Calculated properties

| Crystal | Symmetry | System | Method | Remark | m$_e$* [m0] | measured |
|---|---|---|---|---|---|---|
| C$_{34}$H$_{24}$Te$_2$ | C2/c, #15 | - | SCAN+rVV10 | - | 1.26 | - |
| Ba$_2$F$_{12}$HfZr | C222, #21 | - | DFT-r2SCAN | doubtful | 8.38 | - |
| ordered HgIn0.5Al0.5Cl2 | #8 | - | LMBJ | - | 0.72 | - |
| SiO2 | Ama2 | at 16 GPa | mBJ | - | 0.57 | SiO2 (amorphous): electron mass 0.5 m_e (film, tunnelling effective mass, thermally grown thin oxide, Fowler-Nordheim tunnelling) |
| Cd$_4$Mg$_3$Se$_7$ | R3m, #160 | - | DFT-r2SCAN | - | 0.16 | - |
| BaScAgTe3 | Cmcm | - | TASK | - | 0.73 | - |
| CdLi$_2$Te$_2$ | P2$_1$/m, #11 | at a pressure of 1 GPa | DFT-r2SCAN | - | 0.33 | - |
| Cl$_6$RbTa | R$\bar{3}$m, #166 | - | DFT-PBEsol | - | 1.74 | - |
| tetragonal yttrium orthoniobate | - | +2% biaxial strain parallel to (001), zero out-of-plane strain | DFT-PBEsol | - | 2.08 | - |
| CsRbPdSi2 | P3m1 | - | DFT-PBEsol | - | 0.36 | - |
| F$_5$NaPb$_2$ | I4/mmm, #139 | - | DFT (LDA) | - | 0.65 | - |
| CdI$_3$Na | R$\bar{3}$, #148 | (0001) biaxial strain, ε = -2% | DFT-HSE06 | - | 0.28 | - |
| K$_3$NbO$_4$ | I$\bar{4}$2m, #121 | - | DFT-r2SCAN | - | 0.65 | - |
| Li$_3$Te$_4$V | P$\bar{4}$3m, #215 | - | r²SCAN+SOC | - | 1.91 | - |
| Al$_4$As$_8$Ga$_3$In | C2, #5 | at a pressure of 1.5 GPa | DFT-r2SCAN | - | 0.17 | - |
| MgPb$_3$S$_2$Se$_2$ | R$\bar{3}$m, #166 | - | DFT-r2SCAN | - | 0.27 | - |
| wurtzite lithium bromide | P6$_3$mc, #186 | at a pressure of 4.5 GPa | DFT-r2SCAN | - | 0.40 | - |
| ordered CrS$_{1.5}$Se$_{0.5}$ | P3m1, #156 | - | r²SCAN+rVV10 | doubtful: the gap is so narrow that the bands may be inverted | 1.23 | - |
| Hg$_2$MgS$_4$Zn | R3m, #160 | - | DFT-r2SCAN | - | 0.12 | - |
| C6H3I3 | P212121 | at 3 GPa | DFT-r2SCAN | - | 1.26 | - |
| Cu2AgInTiSe4 | P-42m | - | TPSS | - | 0.82 | - |
| ClLa$_2$O$_4$Y | P4/mmm, #123 | - | DFT-PBEsol | - | 0.60 | - |
| C$_{16}$H$_{22}$O$_8$ | P$\bar{1}$, #2 | at a pressure of 3 GPa | HSE06+D3(BJ) | doubtful | 7.04 | - |
| Al$_2$Cd$_3$P$_4$ | C2/c, #15 | - | DFT-PBEsol | - | 0.33 | - |
| Cl$_3$F$_3$GeSi | C2/m, #12 | at a pressure of 2 GPa | r²SCAN+rVV10+SOC | - | 0.75 | - |
| GaIn$_3$O$_{16}$Ta$_4$ | C2, #5 | - | MS2 | - | 1.05 | - |
| Sr3Sc2O6 | I4/mmm | - | optB88-vdW | - | 1.36 | - |
| As$_2$BaCaHg | Cmc2$_1$, #36 | - | BLYP | - | 0.09 | - |
| FrCrSe2 | R-3m | - | MS2 | - | 0.47 | - |
| Mg6Te5Se | C2/m | - | DFT-r2SCAN | doubtful | 0.24 | - |
| S$_4$Se$_2$Sn$_3$ | - | freestanding sheet | GLLB-SC | doubtful | 0.39 | - |
| NaLaTi$_2$O$_6$ (sodium lanthanum titanate) | P4/mmm, #123 | - | revTPSS | doubtful | 0.61 | - |